DFT results

We ran r²SCAN on Cu diffusion along the Σ11 (113)[1-10] symmetric tilt grain boundary in fcc Rh (remark: this method missed its lab check) and found that its segregation energy from the energetically most favorable site in bulk rhodium (negative if exothermic) is -0.13 eV.